DFT results

Q: What does r2SCAN+rVV10+SOC give for ordered Ba$_{0.25}$Ca$_{0.75}$Pb$_2$ [R32, no. 155]?
A: The mean density of states in a window of roughly ±0.4 eV centred on E$_F$ is 0.427 states/eV per atom.

Q: What does mBEEF give for Y$_2$AgF$_8$ [C2/m, no. 12]?
A: The mean density of states in a window of roughly ±0.4 eV centred on E$_F$ is 0.231 states/eV per atom.

Q: What does LDA give for Y$_6$C$_2$NO$_3$ [C2/m, no. 12]?
A: The mean density of states in a window of roughly ±0.4 eV centred on E$_F$ is 0.140 states/eV per atom.

Task: estimate the AM05 result for HfZrPt$_4$Ni$_2$ [I4/mmm, no. 139].
Answer: mean density of states in a window of roughly ±0.4 eV centred on E$_F$ 0.333 states/eV per atom and mixing enthalpy with respect to P4/mmm HfPt$_2$Ni and P4/mmm ZrPt$_2$Ni 1.108 meV atom⁻¹

Q: What does r2SCAN+rVV10 give for YInSc$_2$Te$_2$ [P4mm, no. 99]?
A: The mean density of states in a window of roughly ±0.4 eV centred on E$_F$ is 0.823 states/eV per atom.

Q: What does r2SCAN+rVV10 give for Al$_2$InP$_3$ [P6$_3$22, no. 182] ((10$\bar{1}$0) in-plane biaxial strain of -2.4%)?
A: The mean density of states in a window of roughly ±0.4 eV centred on E$_F$ is 0.242 states/eV per atom, the E$_{strain}$ is 11.61 meV atom⁻¹ and the average in-plane normal stress (+ tensile, − compressive) is -4.604 GPa.

Q: What does r²SCAN give for RuGe$_2$ [I4/mcm, no. 140]?
A: The mean density of states in a window of roughly ±0.4 eV centred on E$_F$ is 0.491 states/eV per atom and the frequency of the highest optical mode at Γ in the computed cell is 279.4 1/cm.

Q: What does LAK give for Hf2GeAs3 [P-4m2] (remark: doubtful)?
A: The mean density of states in a window of roughly ±0.4 eV centred on E$_F$ is 0.349 states/eV per atom.

Q: What does HSE06 give for Si5C [P-6m2] (-2% uniaxial strain along [1-100])?
A: The mean density of states in a window of roughly ±0.4 eV centred on E$_F$ is 0.066 states/eV per atom, the E$_{strain}$ is 3.920 meV atom⁻¹ and the applied uniaxial stress (σ > 0 for tension) is -3.686 GPa.

Q: What does HSE06 give for rhenium trioxide [P4/mmm, no. 123]?
A: The mean density of states in a window of roughly ±0.4 eV centred on E$_F$ is 0.184 states/eV per atom and the energy per atom referenced to the Pm$\bar{3}$m structure is -4.09 meV atom⁻¹.

Task: estimate the r²SCAN result for Ta$_2$RhAl$_3$ [P6$_3$/mmc, no. 194].
Answer: mean density of states in a window of roughly ±0.4 eV centred on E$_F$ 0.535 states/eV per atom

Task: estimate the r2SCAN+D4 result for HgO2 [Pa-3].
Answer: mean density of states in a window of roughly ±0.4 eV centred on E$_F$ 0.225 states/eV per atom

Task: estimate the LDA result for cobalt digermanide [Cmce, no. 64].
Answer: mean density of states in a window of roughly ±0.4 eV centred on E$_F$ 0.471 states/eV per atom

Q: What does r²SCAN give for MnCo$_2$Bi [Immm, no. 71]?
A: The mean density of states in a window of roughly ±0.4 eV centred on E$_F$ is 0.360 states/eV per atom, the spin polarization near E$_F$ is 33.67 %, the frequency of the highest optical mode at Γ in the computed cell is 221.9 1/cm and the largest on-site spin moment is 3.737 μB.

Q: What does LDA give for Ga4Al2N4SbP [Cm] (+1.5% biaxial strain in the (100) plane)?
A: The mean density of states in a window of roughly ±0.4 eV centred on E$_F$ is 0.112 states/eV per atom.

Task: estimate the TM result for Sc6As3TeSe2 [C2/m].
Answer: mean density of states in a window of roughly ±0.4 eV centred on E$_F$ 0.424 states/eV per atom